Calculated properties

Cl<sub>4</sub>I<sub>2</sub>O<sub>6</sub>Pb<sub>3</sub> [C2/c] by r2SCAN shifted to the HSE06 gap => 589 nm refractive index for polarization 12° off the c-axis 2.16, refractive index at 589 nm for light polarized along b 2.18, index of refraction at 40° to the a-axis for a wavelength of 589 nm 2.24